1. CdLi4N2 in C2/m, +1.2% biaxial strain in the (0001) plane: r2SCAN+D4 (remark: doubtful) extinction coefficient k at 589 nm 0.223
2. Ag2HgSnS2Se2 in Fmm2: B3PW91 (remark: doubtful) extinction coefficient k at 589 nm 0.441